First-principles data

| crystal | case | method | remark | ¹¹⁵In quadrupolar coupling constant C_Q [MHz] |
|---|---|---|---|---|
| amorphous InGaZnO4 (cooled at 3 K/ps) | In atom (bonded to 6 O at 2.05 to 2.30 Å), defect-free, quenched sample 4 | LAK on r2SCAN geometries | such values missed their lab check, which had only other elements; a learned potential made the glass | -111 |